Ni10Si3O16 (space group R-3m)
functional: r2SCAN+U
ρ: 5.65 g cm⁻³
energy above the lowest-energy combination of other phases: -2 meV per atom

Zr5Nb9C4 (space group P4mm)
functional: r2SCAN
ρ: 7.59 g cm⁻³
cohesive energy per atom: 6.93 eV per atom
density of states at the Fermi level: 0.76 per eV per atom